First-principles data

Crystal, System, Method, Remark, Result
"loss of one H atom from adsorbed H₂O to the Mo(110) surface, leaving OH* and H*, at an oxygen precoverage of 15.2 atoms per nm²", supercell area of 1.12 nm², harmonic transition-state theory on optB88-vdW//rev-vdW-DF2, "the same calculation in rev-vdW-DF2 missed its lab check on clean surfaces' barriers; the barrier may be too high, as the path starts above the reactants' lowest state; the surface itself rearranges; the layer rearranges into a higher form than its reference, and a lower one may exist", log10 of the unblocked reaction probability per gas-surface encounter at 300 °C (no blocking by the layer) -30.0
"loss of one O atom from adsorbed RuO₂ to the Ru(0001) surface, leaving RuO* and O*, at a nitrogen precoverage of 5.9 atoms per nm²", supercell area of 1.02 nm², harmonic transition-state theory on rev-vdW-DF2, this method missed its lab check on clean surfaces' barriers; any barrier to entering the layer is left out, log10 of the unblocked reaction probability per gas-surface encounter at 300 °C (no blocking by the layer) 0.0
the reaction SiH2Cl2* → SiHCl2* + H* on Co/Si-terminated CoSi(100) precovered with 20.5 Co per nm², 1.17 nm² cell, harmonic transition-state theory on RPBE//rev-vdW-DF2, the saddle is mainly another motion than the bond's breaking; further bonds break past the saddle, log10 of the reaction probability per gas-surface collision at 300 °C -7.2
the reaction TiCl4* → TiCl3* + Cl* on Si-terminated C54-TiSi2(111) precovered with 17.6 Ti per nm², 1.36 nm² cell, harmonic transition-state theory on optB88-vdW//rev-vdW-DF2, "the same calculation in rev-vdW-DF2 missed its lab check on clean surfaces' barriers; the program warned about an electronic state; may be too fast, as any rise to the separated fragments isn't counted", log10 of the reaction probability per gas-surface collision at 300 °C 0.0
elementary step C₂H₄* → CH₂CH* + H* on CH-covered Ir(111) with 7.8 preadsorbed CH per nm², supercell area of 1.03 nm², harmonic transition-state theory on rev-vdW-DF2, this method missed its lab check on clean surfaces' barriers; any barrier to entering the layer is left out, log10 of the unblocked reaction probability per gas-surface encounter at 300 °C (no blocking by the layer) -0.2
breakdown of Co(CO)₄ already adsorbed on cobalt (0001) into Co(CO)₃* and CO*, -, harmonic transition-state theory on RPBE//rev-vdW-DF2, it probably has a faster way to split; further bonds break past the saddle, log10 of the reaction probability per gas-surface collision at 300 °C 0.0
HCl* → Cl* + H* on Si-terminated tetragonal MoSi₂(112) with 14.5 preadsorbed O atoms per nm², supercell area of 1.24 nm², harmonic transition-state theory on RPBE//rev-vdW-DF2, "the layer has a lower arrangement that the search missed; the surface itself rearranges; the layer rearranges into a higher form than its reference, and a lower one may exist; may include a further rebuilding of the surface", log10 of the unblocked reaction probability per gas-surface encounter at 300 °C (no blocking by the layer) -10.6
the reaction Rh(cod)(Cp)* → Rh(cyclo[CCHCHCHCH])(cod)* + H* on Rh(111) precovered with 5.7 NH per nm², "1.57 nm² cell, cod: 1,5-cyclooctadiene", harmonic transition-state theory on optB88-vdW//rev-vdW-DF2, "the same calculation in rev-vdW-DF2 missed its lab check on clean surfaces' barriers; any barrier to entering the layer is left out; may be too fast, as any rise to the separated fragments isn't counted", log10 of the unblocked reaction probability per gas-surface encounter at 300 °C (no blocking by the layer) -1.7
surface reaction CH₃CH(CH₃)CH₃* → CH₃CH(CH₂)CH₃* + H* on the Al-terminated γ-TiAl(110) surface, -, harmonic transition-state theory on RPBE//rev-vdW-DF2, -, log10 of the reaction probability per gas-surface collision at 300 °C -19.2
the reaction Cu(hfac)2* → Cu(hfac)* + hfac* on Al-terminated θ-CuAl2(001) precovered with 1.1 hfac per nm², "1.83 nm² cell, hfac: hexafluoroacetylacetonate", harmonic transition-state theory on rev-vdW-DF2, "this method missed its lab check on clean surfaces' barriers; the layer rearranges into a higher form than its reference, and a lower one may exist; only an estimate, as no saddle converged; may be too fast, as any rise to the separated fragments isn't counted", log10 of the unblocked reaction probability per gas-surface encounter at 300 °C (no blocking by the layer) 0.0
the reaction SiHCl3* → SiCl3* + H* on Ni/Si-terminated NiSi(111) precovered with 2.6 Si per nm², 1.16 nm² cell, harmonic transition-state theory on RPBE//rev-vdW-DF2, "may be too fast, as any rise to the separated fragments isn't counted", log10 of the reaction probability per gas-surface collision at 300 °C -12.8